Calculations on MgLi₃ (I4/mmm, tetragonal) with DFT-r2SCAN yield an average volume per atom of 20 Å^3/atom.